DFT results

Calculations on Au<sub>Si</sub> in α-quartz SiO<sub>2</sub> (charge -2, spin 1/2, about C1 symmetry, nucleus: O with 1 Si at 1.57 Å and 1 Au at 1.97 Å, 1.97 Å from the atom with the most spin, the higher in isotropic coupling's size of 2 such) with PBEsol on HSE06 geometries yield an isotropic hyperfine parameter a for ¹⁷O of -8.71 MHz, an anisotropic ¹⁷O hyperfine coupling constant b (A∥ = a + 2b) of -9.46 MHz, an eQV_zz/h at the ¹⁷O nucleus of -4.85 MHz and a spin density integrated over the atom's Voronoi cell of 0.062 electrons.